Simulation summary

Zr9Mo4Rh (space group P63/mmc) was studied in r²SCAN, where its mean Bader basin volume (Zr) equals 18.7 Å³, its mean Bader basin volume (Mo) equals 23.0 Å³ and its mean Bader basin volume (Rh) equals 26.7 Å³.
Ce3PdPt2Sn3 (space group P-62m) was studied in r²SCAN, where its plasma frequency equals 2.21 eV, its rms Fermi velocity equals 3.21 ×10⁵ m/s, its resistivity times mean free path equals 35.2 ×10⁻¹⁶ Ω m², its lowest plasma frequency equals 1.79 eV, its highest plasma frequency equals 2.87 eV and its resistivity times mean free path along best axis equals 20.4 ×10⁻¹⁶ Ω m².
LaYAgZn (space group F-43m) was studied in r²SCAN, where its reflectance (450 nm) equals 52 %, its reflectance (550 nm) equals 44 %, its reflectance (633 nm) equals 51 % and its reflectance (650 nm) equals 53 %.
Within r²SCAN+rVV10, C2H4CdIN5 (space group P21/c) is found to have an elastic constant (C11) of 27.3 GPa, an elastic constant (C12) of 19.9 GPa, an elastic constant (C13) of 8.8 GPa, an elastic constant (C22) of 23.7 GPa, an elastic constant (C23) of 11.3 GPa and an elastic constant (C33) of 40.5 GPa.
Within r²SCAN+rVV10, C11H10CuN4O5 (space group P-1) is found to have a mean Bader charge (Cu) of 1.19 e, a mean Bader charge (C) of 0.66 e, a mean Bader charge (O) of -1.24 e, a mean Bader charge (N) of -1.32 e and a mean Bader charge (H) of 0.30 e.
Within r²SCAN, Na2Ca2Ta3O10 (space group I4/mmm) is found to have a nearest neighbours (Ta–O) of 1.84 Å, a nearest neighbours (Na–O) of 2.24 Å and a nearest neighbours (Ca–O) of 2.55 Å.
Within r²SCAN, Mn4Rh3Pt (space group R-3m) is found to have an elastic constant (C11) of 306 GPa, an elastic constant (C12) of 121 GPa, an elastic constant (C13) of 99.7 GPa, an elastic constant (C33) of 326 GPa, an elastic constant (C44) of 72.9 GPa and an elastic constant (C14) of -32.2 GPa.
SrCa2YbSb2O (space group I4mm) was studied in r²SCAN+rVV10, where its electrons per atom (filled shells, Yb 5d) equals 1.4, its band centre from the Fermi level (filled shells, Yb 5d) equals -4.29 eV, its electrons per atom (filled shells, Yb 4f) equals 13.9, its band centre from the Fermi level (filled shells, Yb 4f) equals -0.10 eV, its electrons per atom (filled shells, Sb 5s) equals 1.6 and its band centre from the Fermi level (filled shells, Sb 5s) equals -9.56 eV.
Within r²SCAN + spin-orbit coupling, SnGe2Se3 (space group P3m1) is found to have a valence spin splitting of 95 meV and a conduction spin splitting of 72 meV.
Within r²SCAN+U, Sr3MnSi2O8 (space group P-3m1) is found to have a hole mass (in the ab plane) of 3.5 m_e.
Tl2AgBaBr5 (space group Cmc21) was studied in r²SCAN+rVV10, where its nearest neighbours (Ag–Br) equals 2.65 Å, its nearest neighbours (Tl–Br) equals 3.17 Å and its nearest neighbours (Ba–Br) equals 3.25 Å.
Ti2IrZn2 (space group Cmmm) was studied in r²SCAN, where its formation energy equals -0.5 eV/atom.
Within r²SCAN, Hf3Pd12Ag (space group P4/mmm) is found to have a mean interband ε2 from 800 to 2500 nm of 18.
Ba2CuMgNi2F14 (space group P-1) was studied in r²SCAN+U, where its volume equals 13 Å³/atom.
Ba2Au4Ge3Si (space group P-4m2) was studied in r²SCAN, where its volume equals 22 Å³/atom.
Within r²SCAN, Zr5W (space group Cm) is found to have a states at the Fermi level of 1.16 per eV per atom.
Within r²SCAN, Bi2W3O10(TeO3)2 (space group C2/c) is found to have a field gradient Vzz (Bi) of -27.0 ×10²¹ V/m², a field gradient's asymmetry (Bi) of 0.94, a quadrupole coupling size (Bi) of 276 MHz, a highest NQR line (Bi) of 42.5 MHz, a field gradient Vzz (Te) of -53.1 ×10²¹ V/m² and a field gradient's asymmetry (Te) of 0.48.
pyrochlore Tl2Mn2O7 was studied in r²SCAN+U, where its shear modulus equals 89.3 GPa, its Young's modulus equals 233 GPa, its Poisson ratio equals 0.30, its density equals 8.58 g/cm³, its hydrostatic bulk modulus equals 196 GPa and its universal anisotropy index equals 0.03.
Within r²SCAN+rVV10, SAt2O6 (space group C2/c) is found to have a field gradient Vzz (S) of 0.76 ×10²¹ V/m², a field gradient's asymmetry (S) of 0.46, a quadrupole coupling size (S) of 1.28 MHz, a highest NQR line (S) of 0.662 MHz, a field gradient Vzz (At) of -423 ×10²¹ V/m² and a field gradient's asymmetry (At) of 0.13.
CaNi2Si2 (space group I4/mmm) was studied in r²SCAN, where its permittivity at 633 nm (ε1) equals -2.8 and its permittivity at 633 nm (ε2) equals 8.0.
Zn7GaAl4 (space group P-3m1) was studied in r²SCAN, where its elastic constant (C11) equals 116 GPa, its elastic constant (C12) equals 53.3 GPa, its elastic constant (C13) equals 84.6 GPa, its elastic constant (C33) equals 107 GPa, its elastic constant (C44) equals 52.5 GPa and its elastic constant (C14) equals -18.6 GPa.
Bi2PuO4Te (space group P4/mmm) was studied in r²SCAN, where its calculated band gap with spin-orbit coupling equals 0.00 eV.
Ag4SeS (space group P4mm) was studied in r²SCAN, where its mean Bader basin volume (Ag) equals 22.3 Å³, its mean Bader basin volume (Se) equals 27.2 Å³ and its mean Bader basin volume (S) equals 24.6 Å³.
Lu3Ru2Hg (space group P4/mmm) was studied in r²SCAN, where its plasma frequency equals 5.49 eV, its rms Fermi velocity equals 6.28 ×10⁵ m/s, its resistivity times mean free path equals 11.0 ×10⁻¹⁶ Ω m², its lowest plasma frequency equals 5.40 eV, its highest plasma frequency equals 5.66 eV and its resistivity times mean free path along best axis equals 10.9 ×10⁻¹⁶ Ω m².
Zr2Ni2Si (space group C2/c) was studied in r²SCAN, where its field gradient Vzz (Zr) equals 2.18 ×10²¹ V/m², its field gradient's asymmetry (Zr) equals 0.94, its quadrupole coupling size (Zr) equals 9.28 MHz, its highest NQR line (Zr) equals 2.48 MHz, its field gradient Vzz (Ni) equals -2.41 ×10²¹ V/m² and its field gradient's asymmetry (Ni) equals 0.30.
Within r²SCAN, Au2ZnGa8 (space group C2/m) is found to have an electrons per atom (filled shells, Ga 4p) of 2.0 and a band centre from the Fermi level (filled shells, Ga 4p) of -3.99 eV.
Within HSE, CaCe2Br6 (space group C2/m) is found to have a calculated band gap of 0.8 eV.
Rb3La2CeO6 (space group C2/m) was studied in r²SCAN+U, where its formation energy equals -2.9 eV/atom.
Mg2ZnSb2 (space group Ibam) was studied in r²SCAN, where its nearest neighbours (Zn–Sb) equals 2.73 Å and its nearest neighbours (Mg–Sb) equals 2.89 Å.
Within r²SCAN+rVV10, VS2 (space group P-6m2) is found to have a distance to the next valence band of its spin of 0.74 eV.
Ba3Rh7In2 (space group R-3m) was studied in r²SCAN, where its mean Bader charge (Ba) equals 1.14 e, its mean Bader charge (Rh) equals -0.62 e and its mean Bader charge (In) equals 0.45 e.
Within r²SCAN, the 119Sn Mössbauer spectrum of Sn7GeO16 (space group Immm) is found to have a mean isomer shift against CaSnO3 or SnO2 of 0.04 mm/s.